DFT results

formula  symmetry  system  functional  remark  result
PdAg2  Pnma  -  LDA  -  DOS near EF (about ±0.4 eV) 0.373 states/eV per atom
Cs-Cu-Bi compound Cs5CuBi2  R-3m  neutral Bi vacancy defect, 32-atom cell  optB88-vdW  doubtful  total spin moment per cell 0.097 μB; largest local spin magnetic moment μ_spin 0.009 μB
molybdenum oxide Mo2O3  R-3c  -  r²SCAN  -  DOS near EF (about ±0.4 eV) 0.161 states/eV per atom
Bi7SbP6Se2  Cm  -  PBEsol  -  ΔEf 0.0 eV atom⁻¹